Computed values

Ge2Sc2Se5 [P-3m1] by LDA → electron band mass 0.23 m_0
Na2HCl [R-3m], +0.5% biaxial strain in the (10-10) plane by r2SCAN+D3(BJ) → calculated electronic band gap 4.51 eV